Calculated properties

MoNb2Al9 [Fmmm]; r2SCAN+SOC; DOS near E$_F$ (about ±0.4 eV) 0.306 states/eV per atom
rhodium monoboride (RhB) [I4/mmm]; HISS+SOC; DOS near E$_F$ (about ±0.4 eV) 0.223 states/eV per atom
V$_4$Ta$_2$N$_3$ [C2/m]; r2SCAN+SOC; DOS near E$_F$ (about ±0.4 eV) 0.562 states/eV per atom
Ca2La4In2SO [I4/mmm]; GGA-PBEsol; DOS near E$_F$ (about ±0.4 eV) 0.632 states/eV per atom; highest zone-center phonon frequency of the computed cell 363.8 1/cm
Co$_3$MnB$_2$ [Fmm2]; GGA-PBEsol; DOS near E$_F$ (about ±0.4 eV) 0.874 states/eV per atom; spin polarisation in the vicinity of the Fermi level -21.37 %; Hill-averaged shear modulus G$_H$ 130.3 GPa; aggregate Young's modulus Y (VRH) 335.8 GPa; highest zone-center phonon frequency of the computed cell 583.9 1/cm; largest atomic spin magnetic moment 2.134 μ_B
IrCoLa$_2$Ge$_2$ [P$\bar{4}$m2]; r²SCAN; DOS near E$_F$ (about ±0.4 eV) 0.583 states/eV per atom; spin polarisation in the vicinity of the Fermi level 13.09 %; highest zone-center phonon frequency of the computed cell 230.6 1/cm; largest atomic spin magnetic moment 1.152 μ_B; enthalpy of mixing ΔH$_{mix}$ from the P4/nmm end members LaCoGe and LaIrGe 7.096 meV per atom
ScV3B8 [P6/mmm]; HSE; DOS near E$_F$ (about ±0.4 eV) 0.242 states/eV per atom
GaCu$_4$Zr [F$\bar{4}$3m]; r²SCAN; DOS near E$_F$ (about ±0.4 eV) 0.558 states/eV per atom; highest zone-center phonon frequency of the computed cell 336.6 1/cm
Co$_2$RuScC [P4/mmm]; r²SCAN; DOS near E$_F$ (about ±0.4 eV) 0.404 states/eV per atom; spin polarisation in the vicinity of the Fermi level -15.20 %; largest atomic spin magnetic moment 1.014 μ_B
Ga$_7$Sc$_4$Si [Cm]; GGA-PBEsol; DOS near E$_F$ (about ±0.4 eV) 0.608 states/eV per atom; highest zone-center phonon frequency of the computed cell 276.6 1/cm; enthalpy of mixing ΔH$_{mix}$ from the Cmcm end members ScSi$_2$ and ScGa$_2$ 27.34 meV per atom
VInSe$_2$ [P$\bar{6}$m2]; r2SCAN+SOC; DOS near E$_F$ (about ±0.4 eV) 0.535 states/eV per atom
Al$_2$Ir$_3$Ta [P4/mmm]; GGA-PBEsol; DOS near E$_F$ (about ±0.4 eV) 0.294 states/eV per atom